First-principles data

We ran LDA on the neutral point defect V_Si (site 1 of 3) in ordered Sn₀.₁₂₅Si₀.₃₇₅Ge₀.₅ [I2₁2₁2₁, No. 24] (cell size N_atoms = 32) and found that its calculated gap between filled and empty levels is 0.000 eV.

When InGaSeTe [P3m1, No. 156] is calculated with LDA, the calculated gap between filled and empty levels is 0.116 eV.

When the point defect Sn_Sb in Ga₃PAsSb [P3m1, No. 156] (1/4 substitution) is calculated with HSEsol, the calculated gap between filled and empty levels is 0.000 eV.

We ran LDA on the point defect Ti_Ca (15-fold site) in Ca₂AuN [Cmcm, No. 63] (dopant: Ti, 12.5%) and found that its calculated gap between filled and empty levels is 0.000 eV.

When the point defect Sb_Ge (site 4 of 10) in ordered Ge₀.₆₂₅Si₀.₃₇₅ [P3m1, No. 156] (dopant: Sb, 3.33%) is calculated with PBEsol, the calculated gap between filled and empty levels is 0.000 eV.

We ran GFN1-xTB (tight binding) on SiGe7 [P3m1] and found that its calculated gap between filled and empty levels is 0.096 eV.

When ordered Cd₀.₂₅Zn₀.₇₅O [P3m1, No. 156] is calculated with PBE+D3, the calculated gap between filled and empty levels is 0.159 eV.

When the point defect Ga_Zn (site 4 of 6) in Zn₆S₂SeTe₃ [P3m1, No. 156] (dopant: Ga, 16.7%) is calculated with PBEsol, the calculated gap between filled and empty levels is 0.000 eV.